First-principles data

At the PET-OMat-S (machine-learned potential) level, Zr$_4$Ti$_4$CuAg$_3$ [No. 107] shows a largest normal-mode wavenumber at the simulation cell's Brillouin-zone center of 263.9 1/cm and a ZrTiAg–ZrTiCu mixing energy (P4/nmm endmembers as reference) of 8.070 meV/atom.
At the PET-OMat-S (machine-learned potential) level, Sc$_{10}$Bi$_3$Sb$_5$Te$_2$ [No. 38] shows a heat of formation of -0.89 eV/atom.
At the r2SCAN meta-GGA level, Ba substituting for K in KTe3O6F [R-3] (1 in 4) shows a substitution energy E$_{sub}$ of -0.84 eV.
According to DFT (PBEsol), NaMnSi$_2$O$_6$ [No. 15] has a calculated band-gap energy of 0.52 eV.
According to r²SCAN+rVV10+SOC, neutral Va$_\text{Se}$ (site 4 of 7) in Zr$_2$Sn$_3$S$_3$Se$_7$ [No. 1] (30-atom cell, from the pure elements) (remark: doubtful: it includes the strain energy of another functional's geometry) has a formation energy E$_f$ of 1.26 eV.
According to r²SCAN+D3(BJ)+SOC, Y$_8$Sb$_3$PTe$_4$ [No. 166] has a N(E) within ~0.4 eV of E$_F$ of 0.389 states/eV per atom.
At the DFT (PBEsol) level, NiSiSe [Pca21] shows a cell volume per atom of 14.9 Å³/atom.
According to DFT (PBEsol), a (11$\bar{2}$0) slab of DyTlSe$_2$ [No. 166] (4.1 Å film) has an average nearest-neighbor distance of 2.796 Å, a z$_{max}$ − z$_{min}$ of the slab's atomic positions of 2.090 Å and a shortest interatomic distance of 2.703 Å.
According to r²SCAN+D3(BJ), CaCu2O3 [Pmmn] has a N(E) within ~0.4 eV of E$_F$ of 0.273 states/eV per atom.
According to DFT (PBEsol), the (110) surface of MgZr2Pt [P4mm] (4.7 Å film) has an electron work function of 3.76 eV.
At the r2SCAN meta-GGA level, neutral Va$_\text{Ge}$ (site 7 of 10) in SnGe$_5$ [No. 156] (48-atom cell) shows a highest spin moment of any atom of 0.000 μ_B.
At the PET-OMAD-S (machine-learned potential) level, Ga$_8$Al$_3$ [No. 12] (remark: doubtful: it relaxed to a cell whose proportions differ from the given one's by over 8%) shows a heat of formation of 0.03 eV/atom.
At the r²SCAN+D3(BJ)-ATM level, a (100) slab of SnTe$_5$ [No. 10] (5.5 Å film) shows a calculated band-gap energy of 0.17 eV.
At the DFT-LDA level, a (010) slab of KCl$_2$ [No. 12] (10.8 Å film) (remark: doubtful: it includes the strain energy of another functional's geometry) shows a surface energy of 0.30 J/m2.
At the DFT (PBEsol) level, a (110) film of Ti4RhAg (about 8 Å thick, with Au for the outermost Rh) shows an average nearest-neighbor distance of 2.694 Å, a height difference Δz between the highest and lowest atoms of 6.658 Å and a nearest-neighbor distance between a substituted site and the rest of the film of 2.676 Å.
According to HSE06 hybrid DFT, Sc$_2$InAl$_2$N$_5$ [No. 44] has a calculated lowest direct band-gap energy E$_{dir}$ of 2.675 eV.